Relaxed structures from a DFT study of P on Si's site at the Si core of the 90° Shockley partial in SiC (F-43m)

They can include metastable forms and reference structures, such as a clean host or a free molecule. Learned potentials proposed many of the starting structures, and made any amorphous part.

The defect in the dipole's cell (C288PSi287, charge +1), relaxed in r2SCAN:
576
Lattice="15.0888 -15.1411 0.0158 16.9147 15.1411 -0.0209 0 0 12.3218" pbc="T T T"
Si 17.452 -12.28 0.016
C 12.054 -10.414 0.011
Si 13.835 -9.777 0.01
C 8.443 -7.88 0.017
C 13.823 -7.882 0.007
Si 15.608 -7.253 0.006
C 15.646 -5.364 0.005
C 20.928 -5.383 0.005
Si 22.701 -4.787 0.022
Si 6.6 -4.698 0.011
Si 17.433 -4.735 0.003
C 22.754 -2.902 0.023
C 27.846 -2.917 0.007
C 6.524 -2.797 0.004
C 17.539 -2.846 0
Si 2.876 -2.197 0.015
Si 14.036 -2.198 0.002
C 2.632 -0.307 0.027
C 14.292 -0.314 0.002
Si 0.811 0.323 0.002
Si 6.053 0.376 0.027
C 16.277 2.211 -0.003
C 27.268 2.159 0.006
Si 18.08 2.843 -0.006
Si 29.042 2.831 -0.006
Si 12.824 2.899 -0.002
C 18.153 4.734 0
C 23.549 4.684 0.029
C 12.865 4.763 0.004
Si 25.351 5.331 0.005
Si 14.63 5.378 0.002
Si 19.95 5.355 0.005
C 9.34 7.24 -0.004
C 14.636 7.255 0.005
C 19.967 7.255 0.002
Si 11.105 7.852 0.019
Si 16.401 7.888 0
Si 21.755 7.887 0.007
C 11.082 9.713 0.047
C 16.364 9.776 -0.004
C 21.731 9.792 -0.003
Si 12.828 10.355 0.005
Si 18.128 10.409 -0.006
C 18.034 12.301 -0.015
Si 14.47 12.908 -0.017
Si 10.917 0.498 0.136
Si 23.544 2.756 0.065
Si 24.524 -2.324 0.17
C 25.057 -0.5 0.607
Si 8.813 0.506 1.157
C 26.591 -0.494 1.317
C 9.408 -2.729 1.446
C 13.053 -12.935 1.547
C 14.738 -10.406 1.549
C 20.031 -10.367 1.531
Si 16.504 -9.769 1.549
C 11.13 -7.885 1.547
C 16.492 -7.885 1.545
C 21.776 -7.883 1.537
Si 12.93 -7.253 1.548
Si 18.262 -7.251 1.544
Si 23.547 -7.293 1.55
C 12.967 -5.351 1.547
C 18.294 -5.371 1.543
C 7.549 -5.293 1.547
Si 20.068 -4.754 1.545
Si 9.367 -4.662 1.507
Si 14.773 -4.729 1.546
C 20.151 -2.87 1.539
C 14.879 -2.837 1.547
Si 11.341 -2.152 1.525
Si 16.698 -2.205 1.539
C 22.172 -0.382 1.489
C 16.935 -0.319 1.526
Si 18.762 0.311 1.498
Si 30.174 0.313 1.511
C 3.259 2.23 1.535
C 13.645 2.22 1.539
C 18.96 2.199 1.528
C 8.446 2.317 1.462
Si 20.795 2.804 1.533
Si 4.976 2.908 1.525
Si 10.201 2.948 1.524
Si 15.425 2.85 1.539
C 15.494 4.737 1.541
C 20.846 4.71 1.543
C 26.243 4.668 1.54
C 10.219 4.794 1.537
Si 6.696 5.404 1.509
Si 11.99 5.382 1.544
Si 17.275 5.368 1.54
C 17.29 7.26 1.541
C 22.667 7.254 1.55
Si 13.748 7.873 1.547
Si 19.07 7.89 1.541
C 13.714 9.75 1.548
C 19.041 9.788 1.536
Si 15.463 10.395 1.537
Si 20.82 10.428 1.537
C 15.373 12.281 1.524
Si 17.11 12.93 1.524
C 16.894 14.822 1.518
Si 14.812 -12.294 1.552
Si 11.13 -9.803 1.552
Si 7.544 -7.231 1.559
C 23.543 -5.447 1.558
Si 25.293 -4.838 1.625
C 3.825 -2.813 1.557
Si 21.925 -2.272 1.553
Si 26.966 -2.329 1.555
Si 5.608 -2.15 1.571
C 5.335 -0.26 1.608
C 11.754 -0.298 1.587
Si 3.478 0.347 1.567
Si 13.501 0.329 1.558
Si 26.268 2.728 1.552
Si 22.653 5.328 1.568
C 11.989 7.243 1.556
C 25.264 -2.995 1.715
C 24.384 2.108 1.657
Si 23.92 0.232 1.869
C 9.087 -0.277 2.884
Si 8.599 -2.105 3.02
C 29.282 -0.336 3.011
Si 21.341 0.268 3.018
Si 27.402 0.265 2.963
Si 7.578 2.949 3.013
C 7.579 4.8 3.041
C 15.715 -12.926 3.09
Si 17.46 -12.284 3.095
C 12.05 -10.421 3.089
C 17.395 -10.402 3.088
Si 13.833 -9.781 3.088
Si 19.148 -9.758 3.083
C 8.441 -7.881 3.097
C 13.824 -7.887 3.086
C 19.133 -7.889 3.083
Si 15.608 -7.255 3.085
Si 20.896 -7.273 3.08
Si 10.236 -7.23 3.084
C 15.647 -5.366 3.084
C 20.905 -5.417 3.084
C 10.256 -5.3 3.07
Si 22.671 -4.846 3.091
Si 12.082 -4.704 3.086
Si 17.433 -4.736 3.083
Si 6.651 -4.639 3.095
C 22.677 -3.02 3.089
C 27.85 -2.903 3.102
C 12.164 -2.804 3.095
C 17.536 -2.849 3.08
C 6.645 -2.667 3.094
Si 2.866 -2.2 3.091
Si 14.026 -2.191 3.09
Si 19.327 -2.224 3.077
C 2.628 -0.307 3.09
C 14.295 -0.308 3.11
C 19.546 -0.336 3.056
Si 0.823 0.324 3.072
Si 10.864 0.348 3.088
Si 16.105 0.324 3.085
C 11.013 2.237 3.057
C 16.284 2.212 3.077
C 21.658 2.157 3.096
C 27.244 2.164 3.065
C 5.821 2.349 3.071
Si 18.087 2.841 3.073
Si 29.031 2.82 3.061
Si 12.79 2.856 3.075
C 12.846 4.735 3.082
C 18.158 4.735 3.078
C 23.545 4.683 3.129
Si 25.351 5.328 3.087
Si 9.344 5.401 3.073
Si 14.619 5.363 3.081
Si 19.956 5.357 3.082
C 14.629 7.244 3.085
C 9.339 7.252 3.082
C 19.977 7.265 3.08
Si 11.108 7.848 3.102
Si 16.396 7.882 3.081
Si 21.771 7.904 3.086
C 11.092 9.699 3.129
C 16.36 9.771 3.077
C 21.762 9.83 3.076
Si 12.828 10.358 3.094
Si 18.123 10.405 3.074
C 18.027 12.296 3.065
Si 14.466 12.917 3.056
Si 6.014 0.5 3.221
Si 23.532 2.757 3.186
Si 24.358 -2.348 3.267
C 23.845 -0.514 3.732
Si 8.108 0.511 4.246
C 22.305 -0.502 4.404
C 26.735 -0.38 4.548
C 8.438 2.32 4.547
C 13.038 -12.938 4.623
Si 14.805 -12.299 4.628
C 14.734 -10.409 4.629
C 20.03 -10.365 4.632
Si 11.148 -9.78 4.629
Si 16.502 -9.772 4.628
C 11.14 -7.871 4.623
C 16.489 -7.888 4.627
C 21.778 -7.881 4.62
Si 18.259 -7.256 4.624
Si 23.548 -7.282 4.637
Si 7.543 -7.232 4.638
Si 12.935 -7.248 4.625
C 12.972 -5.351 4.621
C 18.289 -5.378 4.625
C 23.545 -5.429 4.644
C 7.549 -5.297 4.634
Si 20.062 -4.767 4.623
Si 9.365 -4.664 4.623
Si 14.776 -4.73 4.623
C 20.136 -2.894 4.621
C 3.808 -2.831 4.625
C 14.886 -2.841 4.623
C 9.402 -2.732 4.618
Si 21.908 -2.329 4.611
Si 26.96 -2.272 4.632
Si 11.296 -2.154 4.65
Si 16.7 -2.205 4.62
Si 5.574 -2.148 4.632
C 16.938 -0.319 4.621
Si 3.417 0.338 4.649
Si 13.437 0.341 4.646
Si 18.742 0.315 4.602
Si 30.153 0.31 4.571
C 3.253 2.229 4.625
C 13.635 2.221 4.619
C 18.948 2.205 4.617
Si 15.423 2.847 4.616
Si 20.775 2.819 4.621
Si 26.338 2.807 4.637
Si 4.975 2.911 4.619
Si 10.196 2.903 4.595
C 15.492 4.735 4.621
C 20.839 4.721 4.627
C 26.279 4.713 4.622
C 10.215 4.766 4.607
Si 22.647 5.34 4.649
Si 6.699 5.403 4.592
Si 11.985 5.371 4.625
Si 17.275 5.365 4.619
C 11.987 7.235 4.638
C 17.289 7.256 4.62
C 22.664 7.261 4.631
Si 13.748 7.867 4.627
Si 19.069 7.886 4.62
C 13.717 9.742 4.628
C 19.037 9.781 4.614
Si 15.462 10.396 4.616
Si 20.814 10.42 4.614
C 15.371 12.287 4.603
Si 17.11 12.931 4.603
C 16.893 14.825 4.586
Si 25.302 -4.826 4.683
C 25.279 -2.975 4.74
C 5.162 -0.283 4.699
C 11.571 -0.269 4.692
C 24.557 2.142 4.741
Si 24.988 0.259 4.954
C 7.828 -0.283 5.96
Si 21.514 0.259 6.048
Si 8.324 -2.139 6.093
C 19.634 -0.339 6.102
C 29.361 -0.339 6.126
Si 27.566 0.264 6.081
C 21.69 2.158 6.138
C 5.876 2.256 6.147
Si 7.591 2.94 6.096
C 7.579 4.791 6.126
Si 9.346 5.39 6.145
C 18.033 12.3 6.147
Si 14.47 12.908 6.144
C 15.708 -12.926 6.172
Si 17.452 -12.281 6.17
C 12.053 -10.414 6.171
C 17.395 -10.398 6.17
Si 13.834 -9.777 6.17
Si 19.147 -9.747 6.165
C 8.443 -7.88 6.178
C 13.823 -7.882 6.167
C 19.139 -7.875 6.166
Si 15.607 -7.253 6.167
Si 20.907 -7.255 6.161
Si 10.241 -7.24 6.164
C 15.645 -5.363 6.166
C 20.928 -5.383 6.167
C 10.272 -5.326 6.15
Si 22.701 -4.787 6.183
Si 6.601 -4.696 6.174
Si 12.092 -4.716 6.161
Si 17.433 -4.735 6.164
C 22.754 -2.902 6.184
C 27.846 -2.917 6.168
C 6.526 -2.797 6.172
C 12.195 -2.823 6.16
C 17.539 -2.846 6.161
Si 2.875 -2.196 6.172
Si 14.035 -2.198 6.162
Si 19.338 -2.221 6.153
C 2.624 -0.307 6.2
C 14.29 -0.314 6.164
Si 0.808 0.324 6.168
Si 16.093 0.323 6.152
Si 6.066 0.371 6.18
C 16.276 2.211 6.158
C 27.267 2.159 6.166
C 11.071 2.345 6.151
Si 18.08 2.843 6.155
Si 23.544 2.756 6.226
Si 29.041 2.831 6.155
Si 12.826 2.899 6.159
C 18.153 4.734 6.161
C 23.549 4.684 6.19
C 12.866 4.764 6.165
Si 25.351 5.331 6.166
Si 14.63 5.378 6.163
Si 19.95 5.355 6.166
C 9.34 7.241 6.157
C 14.636 7.255 6.166
C 19.967 7.255 6.163
Si 11.105 7.853 6.179
Si 16.401 7.888 6.161
Si 21.755 7.887 6.168
C 11.082 9.714 6.208
C 16.364 9.776 6.157
C 21.732 9.792 6.158
Si 12.828 10.355 6.166
Si 18.128 10.409 6.154
Si 24.524 -2.324 6.331
Si 10.918 0.501 6.296
C 25.057 -0.5 6.767
Si 8.818 0.509 7.318
C 26.591 -0.494 7.477
C 9.411 -2.73 7.609
C 22.172 -0.382 7.65
C 8.449 2.32 7.621
C 13.051 -12.934 7.708
Si 14.809 -12.293 7.711
C 14.737 -10.405 7.71
C 20.035 -10.381 7.7
Si 11.13 -9.803 7.713
Si 16.502 -9.768 7.708
C 11.13 -7.885 7.708
C 16.491 -7.884 7.706
C 21.776 -7.886 7.699
Si 12.93 -7.253 7.708
Si 18.261 -7.251 7.705
Si 23.547 -7.294 7.71
Si 7.545 -7.233 7.72
C 12.967 -5.352 7.708
C 18.293 -5.371 7.704
C 23.543 -5.448 7.72
C 7.551 -5.296 7.709
Si 20.068 -4.754 7.706
Si 9.369 -4.663 7.669
Si 14.773 -4.729 7.707
C 20.15 -2.87 7.7
C 3.832 -2.801 7.718
C 14.879 -2.837 7.708
Si 21.925 -2.273 7.714
Si 26.965 -2.33 7.716
Si 5.62 -2.155 7.74
Si 11.343 -2.155 7.686
Si 16.698 -2.205 7.7
C 16.935 -0.318 7.687
Si 13.499 0.328 7.72
Si 18.762 0.311 7.659
Si 30.17 0.313 7.672
Si 3.461 0.356 7.734
C 3.256 2.232 7.698
C 13.645 2.219 7.701
C 18.96 2.2 7.689
Si 26.268 2.727 7.713
Si 20.795 2.804 7.694
Si 4.975 2.896 7.668
Si 10.205 2.95 7.681
Si 15.426 2.85 7.701
C 15.495 4.737 7.703
C 20.846 4.71 7.704
C 26.243 4.668 7.7
C 10.219 4.795 7.698
Si 22.654 5.328 7.729
Si 6.697 5.403 7.665
Si 11.991 5.382 7.704
Si 17.275 5.369 7.701
C 11.989 7.243 7.717
C 17.291 7.261 7.702
C 22.667 7.254 7.711
Si 13.748 7.873 7.708
Si 19.072 7.892 7.701
C 13.714 9.749 7.709
C 19.043 9.792 7.697
Si 15.463 10.395 7.697
Si 20.823 10.432 7.696
C 15.372 12.281 7.685
Si 17.108 12.93 7.685
C 16.886 14.822 7.68
Si 25.292 -4.839 7.786
C 11.75 -0.301 7.751
C 5.362 -0.233 7.828
C 24.384 2.108 7.817
C 25.264 -2.996 7.876
Si 23.92 0.232 8.03
C 9.066 -0.27 9.051
Si 27.4 0.265 9.125
C 12.05 -10.421 9.25
C 17.393 -10.399 9.248
Si 13.832 -9.781 9.249
Si 19.146 -9.76 9.242
C 13.823 -7.886 9.247
C 19.133 -7.891 9.244
Si 15.607 -7.255 9.246
Si 20.895 -7.274 9.241
Si 10.237 -7.232 9.245
C 15.646 -5.366 9.245
C 20.904 -5.418 9.245
C 10.258 -5.301 9.232
Si 12.083 -4.705 9.247
Si 17.433 -4.735 9.244
C 17.536 -2.849 9.241
Si 19.327 -2.224 9.238
Si 8.604 -2.111 9.181
C 2.618 -0.304 9.249
C 19.547 -0.336 9.217
C 29.278 -0.336 9.173
Si 0.812 0.326 9.232
Si 10.863 0.349 9.25
Si 16.106 0.324 9.246
Si 21.341 0.268 9.179
C 11.011 2.236 9.218
C 16.284 2.212 9.238
C 27.243 2.164 9.226
C 5.829 2.299 9.238
Si 18.087 2.841 9.234
Si 29.03 2.82 9.222
Si 12.791 2.855 9.236
Si 7.594 2.953 9.162
C 12.844 4.734 9.244
C 18.159 4.736 9.239
C 7.573 4.795 9.203
Si 25.351 5.327 9.248
Si 9.344 5.398 9.232
Si 14.619 5.363 9.242
Si 19.956 5.358 9.243
C 9.336 7.248 9.243
C 14.629 7.244 9.246
C 19.977 7.266 9.241
Si 16.397 7.883 9.242
Si 21.771 7.904 9.246
C 16.361 9.771 9.238
C 21.764 9.833 9.237
Si 18.124 10.407 9.235
C 18.028 12.298 9.226
Si 14.464 12.916 9.217
C 15.712 -12.925 9.251
Si 17.455 -12.277 9.254
C 8.442 -7.883 9.258
Si 22.67 -4.846 9.252
Si 6.655 -4.647 9.256
C 22.677 -3.021 9.25
C 27.849 -2.904 9.263
C 12.165 -2.806 9.256
C 6.653 -2.67 9.256
Si 2.865 -2.196 9.25
Si 14.027 -2.192 9.251
C 14.295 -0.308 9.271
C 21.658 2.157 9.257
Si 23.532 2.757 9.347
C 23.546 4.682 9.29
Si 11.107 7.846 9.262
C 11.09 9.697 9.29
Si 12.827 10.357 9.255
Si 24.357 -2.348 9.428
P 6.025 0.509 9.383
C 23.845 -0.514 9.893
Si 8.135 0.509 10.421
C 22.305 -0.503 10.565
C 26.734 -0.381 10.709
Si 30.15 0.31 10.732
C 8.421 2.309 10.703
C 16.89 14.825 10.746
C 13.037 -12.938 10.784
Si 14.804 -12.298 10.79
C 14.733 -10.409 10.79
C 20.033 -10.373 10.786
Si 11.148 -9.781 10.791
Si 16.5 -9.771 10.79
C 11.14 -7.872 10.784
C 16.488 -7.887 10.787
C 21.778 -7.883 10.781
Si 18.258 -7.255 10.783
Si 23.547 -7.283 10.798
Si 7.544 -7.235 10.799
Si 12.935 -7.248 10.786
C 12.972 -5.352 10.783
C 18.288 -5.378 10.784
C 23.545 -5.431 10.805
C 7.55 -5.3 10.795
Si 20.061 -4.767 10.783
Si 25.301 -4.827 10.845
Si 9.367 -4.667 10.784
Si 14.777 -4.73 10.785
C 20.136 -2.894 10.781
C 3.815 -2.818 10.786
C 14.886 -2.841 10.784
C 9.403 -2.733 10.778
Si 21.908 -2.329 10.772
Si 26.96 -2.273 10.793
Si 5.586 -2.158 10.781
Si 11.3 -2.157 10.811
Si 16.7 -2.205 10.782
C 16.939 -0.319 10.781
C 5.183 -0.243 10.789
Si 3.402 0.349 10.798
Si 13.439 0.34 10.807
Si 18.743 0.315 10.763
C 3.25 2.234 10.781
C 13.634 2.221 10.78
C 18.948 2.205 10.777
Si 15.424 2.847 10.777
Si 20.775 2.819 10.782
Si 26.338 2.807 10.799
Si 4.969 2.91 10.798
Si 10.196 2.899 10.756
C 15.492 4.735 10.782
C 20.839 4.721 10.788
C 26.279 4.712 10.783
C 10.209 4.761 10.769
Si 22.647 5.34 10.81
Si 6.699 5.402 10.756
Si 11.983 5.369 10.786
Si 17.275 5.366 10.78
C 11.985 7.233 10.798
C 17.29 7.257 10.781
C 22.664 7.26 10.792
Si 13.747 7.866 10.787
Si 19.071 7.887 10.781
C 13.716 9.741 10.788
C 19.04 9.785 10.775
Si 15.462 10.396 10.777
Si 20.817 10.423 10.776
C 15.37 12.286 10.763
Si 17.109 12.931 10.764
C 25.278 -2.975 10.901
C 11.57 -0.27 10.851
C 24.557 2.142 10.902
Si 24.988 0.259 11.115
C 7.814 -0.282 12.1
Si 21.514 0.259 12.209
Si 27.566 0.264 12.243
C 15.709 -12.926 12.331
C 17.394 -10.397 12.329
Si 19.146 -9.744 12.325
C 19.139 -7.873 12.323
Si 20.907 -7.254 12.322
Si 10.241 -7.241 12.326
C 10.272 -5.327 12.312
Si 12.092 -4.716 12.323
C 12.195 -2.823 12.321
Si 19.338 -2.221 12.314
Si 8.323 -2.146 12.251
C 19.634 -0.339 12.263
C 29.362 -0.339 12.288
Si 16.094 0.323 12.312
C 21.69 2.158 12.299
C 5.87 2.259 12.311
C 11.066 2.344 12.311
Si 7.584 2.94 12.267
C 7.578 4.789 12.287
Si 9.345 5.388 12.309
